Computed values

At the r2SCAN+D3(BJ) level, GeSSe [P3m1, trigonal] shows an electron band mass of 0.38 m0.
At the RPBE level, CdZn3S3Se [Amm2, orthorhombic] shows an electron band mass of 0.15 m0.
According to PBE+D3(BJ), CdGeI4 [Pm, monoclinic] has an electron band mass of 0.63 m0.
At the PBE level, HfZrGeTiO8 [I-4, tetragonal] shows an electron band mass of 2.38 m0.
At the PBE level, PbSnZr2Ba4O12 [I4/mmm, tetragonal] shows an electron band mass of 0.25 m0.
According to LDA, In3TeSeS [Cm, monoclinic] (remark: doubtful: the gap is so narrow that the bands may be inverted) has an electron band mass of 0.06 m0.
At the LDA level, BiMgSbO6 [P42nm, tetragonal] (remark: doubtful: the gap is so narrow that the bands may be inverted) shows an electron band mass of 0.20 m0.
According to r2SCAN+D3(BJ), MoSeTe [P-3m1, trigonal] has an electron band mass of 0.59 m0.
At the PBE level, NbTaNa2S6 [R3, rhombohedral] shows an electron band mass of 0.51 m0.
At the PBEsol level, Sn5Mg2GeO8 [Pm, monoclinic] shows an electron band mass of 0.36 m0.
At the r2SCAN level, SnSiO4 [P321, trigonal] shows an electron band mass of 0.53 m0.
According to PBE, Mg2GeSiN4 [P21] has an electron band mass of 0.30 m0.
According to PBEsol, Al2InGa3P6 [Cm] (remark: doubtful) has an electron band mass of 0.23 m0.
According to r2SCAN, In2GaB3Al2P8 [Pm, monoclinic] has an electron band mass of 0.49 m0.
According to MS2, Hg2As3I [C2/c, monoclinic] has an electron band mass of 0.15 m0.
At the PBEsol level, Sn4Zr3HfS16 [P2/m, monoclinic] (remark: doubtful: the result may have an error that comes from the set-up or the analysis) shows an electron band mass of 0.29 m0.